Calculated properties

monoclinic Lu$_4$Te$_3$SO$_3$ (space group C2, no. 5) was studied in DFT (r2SCAN), where its D$_{calc}$ equals 8.209 g/cm³, its average nearest-neighbor distance equals 2.426 Å, its lattice parameter a equals 6.023 Å, its lattice constant b equals 13.19 Å, its lattice parameter c equals 6.024 Å and its conventional-cell β equals 100.6 deg.
$\mathrm{Mg_{Ca}}$ in tetragonal CaIrAl$_4$Si$_2$ (space group P4/mmm, no. 123) (sublattice concentration 1/4) was studied in rMS-RPBEl, where its electronic DOS in a window of about ±0.4 eV centered on the Fermi energy equals 0.208 states/eV per atom.
the (010) orthorhombic FeCoSi surface (space group Pnma, no. 62) (slab thickness = 7.4 Å) was studied in DFT (PBEsol), where its specific surface energy equals 2.41 J m⁻².
orthorhombic Cu$_6$InSi (space group Pmm2, no. 25) was studied in hybrid DFT (HSE06), where its electronic DOS in a window of about ±0.4 eV centered on the Fermi energy equals 0.228 states/eV per atom.
tetragonal BaSrCaTcO$_6$ (space group I-4, no. 82) was studied in MS1, where its electronic DOS in a window of about ±0.4 eV centered on the Fermi energy equals 0.560 states/eV per atom.
Within BEEF-vdW, Mo substituting for Ti (5-fold site) in Ti4N3 (space group Cmmm) (1 in 16) is found to have an electronic DOS in a window of about ±0.4 eV centered on the Fermi energy of 0.514 states/eV per atom.
the (10-10) hexagonal MgYAl surface (space group P6$_3$/mmc, no. 194) (slab thickness = 8.7 Å) was studied in SOGGA, where its specific surface energy equals 1.61 J m⁻².
Within DFT (PBEsol), orthorhombic Pd$_4$Ni$_2$Ge$_2$Si (space group Amm2, no. 38) is found to have an elastic-constant Debye temperature T$_D$ of 347.4 K.
The (100) surface of TiRhPtZn (space group I-4m2) (6.0 Å film) was studied in hybrid DFT (HSE06), where its computed bandgap energy equals 0.00 eV.
Experimentally, SiO2 (alpha quartz, P3121) has a formation enthalpy of -910.94 kJ/mol, or -3.1471 eV/atom. Within MACE-MPA-0 (machine-learned potential), orthorhombic SiO$_2$ (silicon(IV) oxide) (space group Ibam, no. 72) is found to have a heat of formation of -2.97 eV/atom.
the (100) monoclinic Ti$_3$Pd$_7$ surface (space group C2/m, no. 12) (slab thickness = 20.6 Å) was studied in DFT (r2SCAN) (remark: doubtful: the average over energy may be far from the value at the Fermi level itself, and can even change the other way), where its electronic DOS in a window of about ±0.2 eV centered on the Fermi energy equals 0.702 states/eV per atom.
orthorhombic Co$_8$Fe$_5$RuNi$_2$ (space group Fmm2, no. 42) was studied in PBEsol+DMFT, where its maximum long-time d-shell magnetic moment in the paramagnetic phase equals 1.890 Bohr magnetons and its largest instantaneous d-electron local moment equals 2.419 Bohr magnetons.
Within r²SCAN+rVV10, K3ScH5F (space group P1) is found to have an average electron effective mass of 1.09 m₀.
rhombohedral Pt$_5$Pd$_3$ (space group R-3m, no. 166) was studied in hybrid DFT (HSE06), where its electronic DOS in a window of about ±0.4 eV centered on the Fermi energy equals 1.230 states/eV per atom.
Within DFT (PBEsol), hexagonal Sc$_3$Ti$_3$FeBiSb (space group P-6, no. 174) is found to have a magnetic moment of 0.24 Bohr magnetons per atom.
Within DFT (r2SCAN), the (001) orthorhombic ZnSn$_4$ surface (space group Ccce, no. 68) (slab thickness = 9.8 Å) is found to have an average nearest-neighbor distance of 2.772 Å, a height difference between the highest and lowest nuclei in the film of 8.693 Å and a minimum nearest-neighbour distance of 2.678 Å.
hexagonal CeBr$_3$ (cerous bromide) (space group P6$_3$/m, no. 176) was studied in MACE-MPA-0 (machine-learned potential), where its average volume per atom equals 31.6 Å³/atom.
Within mBEEF, $\mathrm{Cl_{O}}$ (site 2 of 2) in trirutile MgBi$_2$O$_6$ (sublattice concentration 1/24) is found to have a computed electronic gap between occupied and empty levels of 0.000 eV.
Within DFT (PBEsol), the (11-20) rhombohedral BaMgPdAl surface (space group R3m, no. 160) (slab thickness = 4.5 Å) is found to have a WF of 3.20 eV.
$\mathrm{v_{Ir}}^{0}$ (next to 3 Bi and 6 Y) in trigonal YIrBi (space group P31m, no. 157) (27-atom host supercell) was studied in hybrid DFT (HSE06), where its electronic DOS in a window of about ±0.4 eV centered on the Fermi energy equals 0.333 states/eV per atom.
Within r²SCAN+D3(BJ), Br substituting for Te (site 3 of 3) in Mo4S2Se3Te3 (space group P1) (1 in 6) is found to have a ΔE$_{sub}$ of 0.39 eV.
Within r²SCAN+SOC, $\mathrm{Ir_{Si}}$ (10-fold site) in orthorhombic Nb$_5$Si$_3$ (pentaniobium trisilicide) (space group Fmmm, no. 69) (sublattice concentration 1/12) (remark: doubtful: it includes the strain energy of another functional's geometry) is found to have a ΔE$_{sub}$ of 1.15 eV.
Within DFT (r2SCAN), a (100) film of BeZn2Te3 (about 8 Å thick ({110} on the underlying cubic axes)) is found to have an electron affinity χ of 3.12 eV.
Within PET-MAD-S 1.6 (machine-learned potential), $\mathrm{In_{i}}^{0}$ in tetragonal Mg$_{12}$PtIn$_3$ (space group P4/mmm, no. 123) (32-atom simulation cell, with respect to the elemental phases) is found to have a formation energy of 1.11 eV.
Within DFT (LDA), hexagonal KICl$_2$ (potassium iododichloride) (space group P6$_3$/mmc, no. 194) is found to have a C$_{44}$ of -1.84 GPa.
Within HISS, monoclinic FeBi$_2$F$_8$ (space group C2/m, no. 12) (remark: doubtful) is found to have a harmonic mean of the directional hole effective masses of 5.026 m₀.
$\mathrm{Y_{La}}$ (site 3 of 4) in tetragonal La$_9$InAl$_2$ (space group P4/mmm, no. 123) (sublattice concentration 1/18) was studied in SCAN+rVV10, where its electronic DOS in a window of about ±0.4 eV centered on the Fermi energy equals 1.105 states/eV per atom.
Within DFT (r2SCAN), Se substituting for Br in K2RuBr6 (space group Fm-3m) (1 in 24) is found to have a mean shortest interatomic distance from the doping site of 2.206 Å and a volume change per atom of -0.193 %.
Within DD-RSH-CAM, $\mathrm{S_{O}}$ (3-fold site) in sodalite-type C4A3 (with 3.85% sulfur) is found to have a computed largest spacing between adjacent energy levels near the Fermi level of 6.988 eV and a computed electronic gap between occupied and empty levels of 6.988 eV.
the (010) monoclinic Pd$_5$Se surface (space group C2/m, no. 12) (slab thickness = 6.5 Å) was studied in HISS, where its electronic DOS in a window of about ±0.2 eV centered on the Fermi energy equals 0.416 states/eV per atom.
Within HSEsol, a sheet of Ni5SiSe2 (space group I4/mmm) (1 layer) is found to have an electronic DOS in a window of about ±0.2 eV centered on the Fermi energy of 0.401 states/eV per atom.
Re substituting for Ni in wolframite-type NiMoO4 (space group P2/c) (1 in 4) was studied in DFT (PBEsol) (remark: not the ground state; doubtful: the moment doesn't fit the electron count, so bands are partly filled on this k-mesh), where its total spin moment m$_s$ of the cell equals 2.642 Bohr magnetons and its highest spin moment of any atom equals 1.242 Bohr magnetons.